LAK on r2SCAN geometries gives a Zn atom (bonded to 5 O at 1.94 to 2.40 Å) in a-Ga-Zn-O (cation ratio Ga:Zn = 1:2) (melt-quench model no. 3, without defects) (remark: such values missed their lab check; a learned potential made the glass) a quadrupole coupling C_Q of ⁶⁷Zn of -22.6 MHz.
r2SCAN on r2SCAN+rVV10 geometries gives HfS2 in space group P-3m1 doped to 1.7×10²¹ cm⁻³ with Nb on the Hf sublattice (11.1% of sites) (layered bulk, neutral dopants in a periodic supercell, undoped r2SCAN+rVV10 lattice parameters, without SOC) (remark: not checked against measurements; its carriers are neither clearly free nor bound) a calculated mean energy of the majority-spin impurity band in the gap (above the valence band edge) of 1.10 eV, a calculated bottom of the majority-spin impurity band in the gap (above the valence band edge) of 0.79 eV, a calculated top of the majority-spin impurity band in the gap (above the valence band edge) of 1.38 eV, a filling of the majority-spin impurity band in the gap of 33 %, a share on Nb of the majority-spin impurity band in the gap of 59 % and a share on Nb's neighbors of the majority-spin impurity band in the gap of 16 %.